gas-phase protolysis Co(Me-amd)2 + N2H4 → Co(Me-amd)(NH2NH) + HMe-amd, HMe-amd: N,N'-dimethylacetamidine, Me-amd: N,N'-dimethylacetamidinate
functional: ωB97X-D3(BJ)
remark: a ground state's spin is unsure
Co–N internuclear separation for the new bond in the first-listed product: 1.85 Å
MBO of the newly formed Co–N bond in product 1: 1.08
Hirshfeld atomic charge of cobalt in product 1: 0.35 e